1. cristobalite-like GeSe2 (space group I-42d), interstitial N: HSE06 shortest N–Se bond length, q = +1 1.82 Å, shortest N–Se bond length, q = 0 1.80 Å, shortest N–Ge bond length, q = -1 1.87 Å